First-principles data

gaseous (CF3)2CCH | ωB97M-V//ωB97X-D3(BJ) (remark: not checked against measurements) | adiabatic ionization potential 9.58 eV
hydroxylated tetragonal SrTiO3(001), SrO-ended, with 3.3 OH that bridge two Sr and 3.3 lattice OH per nm² | r2SCAN ΔSCF on r2SCAN+rVV10 geometries (remark: its lab check passed, but had no case like this; the real surface's full reconstruction is left out; the surface is metastable, as it has a lower form; its calibration, in a metal, may not carry over) | Sr 3d5/2 binding energy (interior line, about 5 Å deep, referenced to the vacuum level, calibrated to one measured line) 136.10 eV | Ti 2p3/2 binding energy (interior line, about 5 Å deep, referenced to the vacuum level, calibrated to one measured line) 460.37 eV
Bi in place of Hf at the 180° domain wall on (010) in polar orthorhombic (Pca21) Hf0.5Zr0.5O2, with the tetragonal pattern reversed and the polar layers in register, which is locally Pbca, cations ordered in planes that alternate along c, charge -1, defect at (0, 0, 0) of the non-polar parent's cell, one defect per 53 Å² of wall, wall moving with oxygen crossing the cation plane | r2SCAN on r2SCAN+rVV10 geometries (remark: not checked against measurements; uncorrected for its images' field, which can attract the wall) | ΔE‡ of the domain-wall step through the defect, easier direction 0.845 eV | barrier to the wall stepping through the defect in the less favorable direction 0.911 eV | highest overall energy barrier for domain-wall motion past the defect in the easier direction 0.848 eV | highest overall energy barrier for domain-wall motion past the defect in the harder direction 0.920 eV
Ir(111), with a quarter layer of O in fcc hollows (2×2), C atom (bonded to H, 2 C and Pt; one of 3 alike) of intact adsorbed Pt(MeCp)Me3, coverage 0.98 per nm² | r2SCAN ΔSCF on r2SCAN+rVV10 geometries (remark: not checked against measurements) | core-level C 1s binding-energy shift (relative to C bonded to H, 2 C and Pt in gaseous Pt(MeCp)Me3, 1.42, 1.43 and 2.33 Å from its heavy neighbours, after adding the adsorbate-free surface's work function) 0.16 eV | initial-state part of the C 1s shift (relative to C bonded to H, 2 C and Pt in gaseous Pt(MeCp)Me3, 1.42, 1.43 and 2.33 Å from its heavy neighbours, after adding the adsorbate-free surface's work function) 1.93 eV | final-state (screening) part of the C 1s shift (relative to C bonded to H, 2 C and Pt in gaseous Pt(MeCp)Me3, 1.42, 1.43 and 2.33 Å from its heavy neighbours, after adding the adsorbate-free surface's work function) -1.77 eV